Computed values

YAs on ZnO(0001) | DFT (r2SCAN) | specific interface energy γi -1.42 J/m²
cubic Co2MnSi (110) deposited on cubic BaSnO3 (110) | r²SCAN+rVV10 (remark: this method failed a lab check: work of separation) | ideal work of separation (W_sep) 1.73 J/m²
PdS2 on GaSe | r²SCAN+rVV10 with HSE06 band edges | conduction band discontinuity ΔEc (positive if higher in PdS2) -0.635 eV
Ta5Si3 on top of Si (001), with In segregation | DFT (r2SCAN) | specific interface energy γi 1.63 J/m²
cubic CdSe (110) deposited on polar orthorhombic ZrO2 (110) | r²SCAN+rVV10 | ideal work of separation (W_sep) 0.76 J/m² | shortest interatomic distance across the interface 2.16 Å | interface dipole 1.15 eV
W2B on top of SiGe (001) | DFT (r2SCAN) | specific interface energy γi 1.68 J/m²
CoAl(110) on HfO2(110) (polar orthorhombic hafnia structure) | r²SCAN+rVV10 | interfacial distance 1.80 Å
Al0.5Ga0.5N/Al0.25Ga0.75N interface, coherently strained to (0001)-oriented Al0.5Ga0.5N | HSE06+SOC | conduction band discontinuity ΔEc (positive if higher in Al0.25Ga0.75N) -0.300 eV | calculated band gap of Al0.5Ga0.5N 4.297 eV | calculated band gap of Al0.25Ga0.75N 3.803 eV
a-SiO2 deposited on 4H-SiC (11-20), slab 3 of 3 | r²SCAN+rVV10 (remark: an idealized interface; not checked against measurements) | ion-relaxed inverse interfacial capacitance Ci⁻¹ 3.8 m²/F | static EOT adder with relaxed ions 1.3 Å
P-4m2 InGaSb2(100) [zincblende (110)] on F-43m ScNiBi(110) | r²SCAN+rVV10 with HSE06 band edges | valence band discontinuity ΔEv (positive if higher in InGaSb2) -0.53 eV | conduction band discontinuity ΔEc (positive if higher in InGaSb2) -0.62 eV
monoclinic HfSe3 (001) deposited on hexagonal CrSi2 (10-10) | r²SCAN+rVV10 | shortest interatomic distance across the interface 2.37 Å
CuAu (101)–HfSiO4 (101) interface | r²SCAN+rVV10 | interfacial distance 2.30 Å
Nb5Sb4 on top of β-Ga2O3 (001) | DFT (r2SCAN) | specific interface energy γi 0.80 J/m²
LaAl0.75Y0.25O3/LaGa0.5Sc0.5O3 on SrTiO3(001) | a dielectric-dependent hybrid+SOC | valence band discontinuity ΔEv (positive if higher in LaAl0.75Y0.25O3) -0.020 eV | calculated band gap of LaAl0.75Y0.25O3 6.404 eV | calculated band gap of LaGa0.5Sc0.5O3 6.711 eV
tetragonal Nb5Si3 (110)/brownmillerite Ca2Al2O5 (010) Schottky contact | r²SCAN+rVV10 with HSE06 band edges (remark: this method failed a lab check: a barrier's change between two metals on one substrate) | n-type Schottky barrier 1.40 eV | p-type Schottky barrier 3.89 eV
RhSn2 on top of GaSb (001) | DFT (r2SCAN) | specific interface energy γi 0.55 J/m²
PtTe2 on top of AlN (000-1) | r²SCAN with HSE06 band edges (remark: this method failed its lab check) | n-type Schottky barrier 3.02 eV | p-type Schottky barrier 2.59 eV
crystalline TaWC2 in contact with a-ZrO2, with 4.5 O/nm² at the interface | DFT (r2SCAN) (remark: a learned potential made the glass; this method failed its lab check) | eWF 5.179 eV
interfacial Ga_Si in the C49-TiSi2(010)/Si(001) contact, incorporated dose: 1.69x10^14 at/cm2 | DFT (r2SCAN) (remark: a nearly equal site gives another shift; an idealized interface; this method failed its lab check) | n-type Schottky barrier height 0.57 eV | φB,p 0.21 eV
SrSnO3/Ca0.5Pb0.5SnO3 interface, coherently strained to (001)-oriented SrSnO3 | a dielectric-dependent hybrid+SOC | valence band discontinuity ΔEv (positive if higher in SrSnO3) -1.318 eV | calculated band gap of SrSnO3 4.281 eV | calculated band gap of Ca0.5Pb0.5SnO3 3.274 eV
largely disordered PdSc in contact with a-HfSiO4 | r²SCAN with HSE06 band edges (remark: a learned potential made the glass; doubtful) | p-type Schottky barrier 4.939 eV
monolayer MoS2 on Rh(111) | r²SCAN+rVV10 | work of adhesion W_adh for rigid separation 1.532 J/m² | interlayer distance 2.215 Å | contact work function 5.268 eV | change in vacuum level upon adsorption of the 2D material -0.238 eV
TiNi2Ga on SiGe(110) | r²SCAN with HSE06 band edges (remark: this method failed its lab check) | n-type Schottky barrier 0.35 eV | p-type Schottky barrier 0.68 eV
tetragonal CoSn2 (110) deposited on orthorhombic MoO3 (100) | r²SCAN+rVV10 (remark: this method failed a lab check: work of separation) | ideal work of separation (W_sep) 0.66 J/m²